We ran phonons at Γ and the response to a field (r2SCAN) on LaHTe [P-6m2] (temperature: 900, bands: hse06, carriers: electrons, doping: 19) and found that its static dielectric constant used in AMSET is 14.0 and its effective polar phonon energy is 38 meV.
We ran phonons at Γ and the response to a field (r2SCAN) on Sn₂Ca₆NF [Fm-3m] and found that its static dielectric constant used in AMSET is 28.5 and its effective polar phonon energy is 25 meV.
When AlYLa₂Te₆ [Cmc2₁] (temperature: 900, bands: hse06, carriers: holes, doping: 19) is calculated with phonons at Γ and the response to a field (r2SCAN+rVV10), the static dielectric constant used in AMSET is 13.8 and the effective polar phonon energy is 21 meV.
When CdSb-type ZnAs (temperature: 900, bands: hse06, carriers: holes, doping: 19) is calculated with phonons at Γ and the response to a field (r2SCAN+rVV10), the static dielectric constant used in AMSET is 22.6 and the effective polar phonon energy is 20 meV.